{"compound": "Ge3N4 (germanium(IV) nitride)", "space_group": "P31c, No. 159", "method": "DFT (r2SCAN)", "bulk over shear modulus": 1.87, "longitudinal sound speed [km/s]": 7.79, "transverse sound speed [km/s]": 4.35, "mean sound speed [km/s]": 4.85, "Debye temperature [K]": 623, "minimum lattice thermal conductivity [W/(m K)]": 1.7}